## alpha-AgGaO2 (R-3m), Cl on O's site
r²SCAN with HSE06 band edges results
remark: further charges may be stable
trap level Et − Ev (+/0): 1.98 eV
trap depth Ec − Et (+/0): 0.04 eV

## chalcopyrite copper aluminum telluride, neutral missing Te atom, Te-rich
r²SCAN+rVV10 results
formation energy: 3.23 eV

## NiAs-type BaO (P63/mmc), Ni on Ba's site, in the growth that favours it most
r²SCAN with HSE06 band edges results
defect formation enthalpy with the Fermi energy at midgap: 1.87 eV

## Hf4FeIr3 (#139), one iron and one iridium atom with their lattice sites swapped, charge: 0
r2SCAN meta-GGA results
site-exchange energy for two neighboring atoms: 0.01 eV